DFT results

clean TiN(100), reaction [C3H7O]* + MoO2Cl2 → Cl* + [C3H7O]MoO2Cl at a full inhibitor layer of isopropanol (bound by iPrOH → C3H7O* + ½ H2; 5.0 per nm²), 1.78 nm² cell, gas at 10 Pa by transition-state theory on r2SCAN+rVV10 (remark: not checked against measurements; from a constrained structure, not a true saddle; in the adsorbed product the ligand only bridges to the surface; its electronic state is in doubt; the adsorbed precursor is ionized, so this holds only at about one per cell; the products lie above the transition state; the top may be a constrained point on the way into the layer; with estimated vibrations) → common logarithm of the net per-site reaction rate in s⁻¹ at 250 °C, competition from other reactions ignored -1.8, common logarithm of the net per-site reaction rate in s⁻¹ at 400 °C, competition from other reactions ignored -1.8, common logarithm of the net per-site reaction rate in s⁻¹ at 550 °C, competition from other reactions ignored -1.8
monoclinic HfO2(001) (aminated, bridging NH2: 3.8 nm⁻², bridging OH: 3.8 nm⁻²), reaction N-H* + Ru(tmm)(CO)3 → N-Ru(CO)3(tmm·H)* (Ru(tmm)(CO)3 = tricarbonyl(trimethylenemethane)ruthenium), 1.06 nm² cell, gas at 10 Pa by transition-state theory on optB88-vdW//r2SCAN+rVV10 (remark: r2SCAN+rVV10 missed its lab check on sticking probabilities; a lower, reacted state exists; the product can fall back, so it assumes a further step that takes 1 s; the slab has a lower form; with estimated vibrations) → common logarithm of the net per-site reaction rate in s⁻¹ at 150 °C, competition from other reactions ignored -13.6, common logarithm of the net per-site reaction rate in s⁻¹ at 250 °C, competition from other reactions ignored -13.5, common logarithm of the net per-site reaction rate in s⁻¹ at 350 °C, competition from other reactions ignored -13.4, common logarithm of the net per-site reaction rate in s⁻¹ at 450 °C, competition from other reactions ignored -13.3
non-crystalline SiO2 with 4.1 surface OH groups per square nanometer, reaction O-H* + Ir(MeCp)(chd) → O-Ir(MeCp)(chd·H)* (Ir(MeCp)(chd) = (1,3-cyclohexadiene)(methylcyclopentadienyl)iridium) at a full inhibitor layer of (dimethylamino)trimethylsilane (bound by SiMe3(NMe2) + H* → SiC3H9* + C2H7N; 2.8 per nm²), less one molecule per cell,, 1.45 nm² cell, gas at 10 Pa by transition-state theory on rev-vdW-DF2//r2SCAN+rVV10 (remark: not checked against measurements; one patch of a glass that a learned potential made; the product can fall back, so it assumes a further step that takes 1 s; the slab has a lower form; with estimated vibrations) → common logarithm of the net per-site reaction rate in s⁻¹ at 150 °C, competition from other reactions ignored -25.3, common logarithm of the net per-site reaction rate in s⁻¹ at 250 °C, competition from other reactions ignored -23.4, common logarithm of the net per-site reaction rate in s⁻¹ at 350 °C, competition from other reactions ignored -22.1
W (110), bare, reaction Si(OH)(OtBu)3 → Si(OtBu)3* + OH* (Si(OH)(OtBu)3 = tris(tert-butoxy)(hydroxy)silane) at a full inhibitor layer of (dimethylamino)trimethylsilane (bound by SiMe3(NMe2) → SiC5H14N* + ½ H2; 2.0 per nm²), 1.48 nm² cell, gas at 10 Pa by transition-state theory on rev-vdW-DF2//r2SCAN+rVV10 (remark: not checked against measurements; a product has no bond to the surface, and might desorb; an unconfirmed saddle; its electronic state is in doubt; other bonds change too; with estimated vibrations) → common logarithm of the net per-site reaction rate in s⁻¹ at 150 °C, competition from other reactions ignored -33.3, common logarithm of the net per-site reaction rate in s⁻¹ at 250 °C, competition from other reactions ignored -27.8, common logarithm of the net per-site reaction rate in s⁻¹ at 350 °C, competition from other reactions ignored -24.0
Cu (111), bare, reaction Ru(EtCp)2 → C14H17Ru* + H* (by C-H scission; Ru(EtCp)2 = bis(ethylcyclopentadienyl)ruthenium) at a full inhibitor layer of isopropanol (bound by iPrOH → C3H7O* + ½ H2; 3.4 per nm²), 1.48 nm² cell, gas at 10 Pa by transition-state theory on rev-vdW-DF2//r2SCAN+rVV10 (remark: not checked against measurements; assumes that the H is carried off; the inhibitors move aside, over an unknown barrier; with estimated vibrations) → common logarithm of the net per-site reaction rate in s⁻¹ at 150 °C, competition from other reactions ignored -18.1, common logarithm of the net per-site reaction rate in s⁻¹ at 250 °C, competition from other reactions ignored -14.8, common logarithm of the net per-site reaction rate in s⁻¹ at 350 °C, competition from other reactions ignored -12.4
Ru (0001), bare, reaction C11H19O2* + H2 → Hthd + H* at a full inhibitor layer of 2,2,6,6-tetramethyl-3,5-heptanedione (enol) (bound by Hthd → C11H19O2* + ½ H2; 1.9 per nm²), 1.57 nm² cell, gas at 10 Pa by transition-state theory on rev-vdW-DF2//r2SCAN+rVV10 (remark: r2SCAN+rVV10 missed its lab check on layers' densities and losses; a barrierless path may exist; the loss may only thin the layer) → common logarithm of the net per-site reaction rate in s⁻¹ at 150 °C, competition from other reactions ignored 1.9, common logarithm of the net per-site reaction rate in s⁻¹ at 250 °C, competition from other reactions ignored 1.8, common logarithm of the net per-site reaction rate in s⁻¹ at 350 °C, competition from other reactions ignored 1.8, common logarithm of the net per-site reaction rate in s⁻¹ at 450 °C, competition from other reactions ignored 1.8
β-Si3N4(0001) with 6.0 OH and 6.0 NH per nm², carrying the product of Ru(chd)(CO)3 → Ru(chd)(CO)2* + CO, reaction Ru(chd)(CO)2* + H2 → Ru(chd)(CO)(H2)* + CO, 1.50 nm² cell, gas at 10 Pa by transition-state theory on rev-vdW-DF2//r2SCAN+rVV10 (remark: not checked against measurements; the reference surface relaxed to a lower form; the slab has a lower form; with estimated vibrations) → common logarithm of the net per-site reaction rate in s⁻¹ at 150 °C, competition from other reactions ignored -16.9, common logarithm of the net per-site reaction rate in s⁻¹ at 250 °C, competition from other reactions ignored -13.1, common logarithm of the net per-site reaction rate in s⁻¹ at 350 °C, competition from other reactions ignored -10.5, common logarithm of the net per-site reaction rate in s⁻¹ at 450 °C, competition from other reactions ignored -8.6
amorphous Al2O3 with 7.2 OH per nm², carrying the product of O-H* + MoCp2H2 → O-MoH2(C5H5)* + CpH, reaction MoH2(C5H5)* + H2 → MoH3* + CpH, 1.11 nm² cell, gas at 10 Pa by transition-state theory on HSE06-D3(BJ)//r2SCAN+rVV10 (remark: not checked against measurements; a lower path may exist; a spin crossing wasn't calculated; one patch of a glass that a learned potential made; the product can fall back, so it assumes a further step that takes 1 s; the slab has a lower form) → common logarithm of the net per-site reaction rate in s⁻¹ at 150 °C, competition from other reactions ignored -18.2, common logarithm of the net per-site reaction rate in s⁻¹ at 250 °C, competition from other reactions ignored -16.8, common logarithm of the net per-site reaction rate in s⁻¹ at 350 °C, competition from other reactions ignored -15.5, common logarithm of the net per-site reaction rate in s⁻¹ at 450 °C, competition from other reactions ignored -12.6
disordered RuO2/Ru(0001) with 3.8 OH nm⁻², a stand-in for ruthenium's native oxide, reaction O-H* + Hf(NMe2)4 → O-Hf(NMe2)3* + HNMe2 (Hf(NMe2)4 = tetrakis(dimethylamido)hafnium) at a full inhibitor layer of bis(dimethylamino)dimethylsilane (bound by SiMe2(NMe2)2 + H* → SiC4H12N* + C2H7N; 1.9 per nm²), less one molecule per cell,, 1.57 nm² cell, gas at 10 Pa by transition-state theory on r2SCAN+rVV10 (remark: not checked against measurements; from a constrained structure, not a true saddle; its electronic state is in doubt; one patch of a glass that a learned potential made; the products lie above the transition state; with estimated vibrations) → common logarithm of the net per-site reaction rate in s⁻¹ at 150 °C, competition from other reactions ignored 4.1, common logarithm of the net per-site reaction rate in s⁻¹ at 250 °C, competition from other reactions ignored 4.1, common logarithm of the net per-site reaction rate in s⁻¹ at 350 °C, competition from other reactions ignored 4.0
GaN(0001) with θ(OH) = 0.75 and θ(H2O) = 0.25 per top-layer Ga atom, reaction MoF6 → MoF5* + F*, 1.05 nm² cell, gas at 10 Pa by transition-state theory on ωB97M-V//r2SCAN+rVV10 (remark: r2SCAN+rVV10 missed its lab check on sticking probabilities; includes a surface proton's move; other bonds change too; the polar slab has an unscreened field; the product can fall back, so it assumes a further step that takes 1 s; the saddle may be that of another motion; the slab has a lower form; with estimated vibrations) → common logarithm of the net per-site reaction rate in s⁻¹ at 150 °C, competition from other reactions ignored -1.9, common logarithm of the net per-site reaction rate in s⁻¹ at 250 °C, competition from other reactions ignored 0.8, common logarithm of the net per-site reaction rate in s⁻¹ at 350 °C, competition from other reactions ignored 0.4, common logarithm of the net per-site reaction rate in s⁻¹ at 450 °C, competition from other reactions ignored -1.5